crystal; space group; case; theory; energy relative to the unstrained cell [meV/atom]; mean in-plane stress, positive in tension [GPa]
orthorhombic HfO8TiV2; Cmm2, #35; biaxially strained by -2% in the (010) plane; PET-OMat-S (machine-learned potential); 16.28; -12.34